DFT results

DFT (r2SCAN) gives BaAg2MnTe4 (space group No. 23) a density of states within about 0.2 eV of the Fermi energy of 0.492 states/eV per atom, a near-E_F spin polarization of 39.33 % and a maximum local spin moment of 4.135 Bohr magnetons.
hybrid DFT (HSE06) predicts that Hf6Al2PN (space group No. 12) (lattice fixed to that of Ti6Al2PN) has a density of states within about 0.2 eV of the Fermi energy of 0.352 states/eV per atom.
WC predicts that InMgSb (space group No. 160) (-3.6% equibiaxial strain in (0001)) has a density of states within about 0.2 eV of the Fermi energy of 0.354 states/eV per atom.
DFT (r2SCAN) predicts that L12 USn3 (remark: not the ground state) has a density of states within about 0.2 eV of the Fermi energy of 0.888 states/eV per atom and an average band velocity magnitude at E_F of 4.480 10⁵ m/s.
DFT-LDA gives Hf3Rh (space group Pm-3n) a density of states within about 0.2 eV of the Fermi energy of 1.133 states/eV per atom.
DFT (PBEsol) gives SrLa3Mg4 (space group No. 123) a density of states within about 0.2 eV of the Fermi energy of 1.034 states/eV per atom, an arithmetic mean of the Voigt and Reuss shear moduli of 19.43 GPa, a Hill-averaged Young's modulus of 48.53 GPa, a c11 of 69.30 GPa, a c12 of 0.32 GPa and a c13 of 27.10 GPa.
OFR2 gives PtCuPTe2 (space group No. 36) (+2% biaxial strain in (100), no Poisson relaxation) a density of states within about 0.2 eV of the Fermi energy of 0.270 states/eV per atom.
DFT (PBEsol) gives Fe5PtCoNi3 (space group P4mm) (+0.8% biaxial strain in the (001) plane) a density of states within about 0.2 eV of the Fermi energy of 0.883 states/eV per atom, a near-E_F spin polarization of -53.90 %, a maximum local spin moment of 2.688 Bohr magnetons, an E_strained − E_unstrained of 1.216 meV/atom and a mean in-plane stress σ_∥ (positive = tensile) of 1.709 GPa.
BEEF-vdW predicts that BiTeSe3 (space group No. 11) (under an applied pressure of 1 GPa) has a density of states within about 0.2 eV of the Fermi energy of 0.393 states/eV per atom.
WC predicts that MgHf3C (space group No. 221) has a density of states within about 0.2 eV of the Fermi energy of 0.436 states/eV per atom.
DFT (PBEsol) gives PdCu2Al3 (space group No. 123) (-0.8% equibiaxial strain in (001)) a density of states within about 0.2 eV of the Fermi energy of 0.232 states/eV per atom and a mean in-plane stress σ_∥ (positive = tensile) of -0.810 GPa.
DFT (PBEsol) gives SnGe5Si2 (space group Pmm2) a density of states within about 0.2 eV of the Fermi energy of 0.017 states/eV per atom.